Pt(CH3)2 + CH3CH2I → Pt(C2H5)(CH3)2I (gas phase, oxidative addition) by CCSD(T)//ωB97X-D3(BJ) (remark: the same calculation in ωB97M-V missed its lab check on transition metals' reaction enthalpies) → reaction enthalpy at 298 K -145.3 kJ/mol
gas-phase reaction AlMe2(vinyl) → AlHMe2 + C2H2 by PBE0-D3(BJ) (remark: not checked against measurements) → reaction enthalpy at 298 K 203.5 kJ/mol, reaction entropy at 298 K and 1 bar 134 J/(mol K)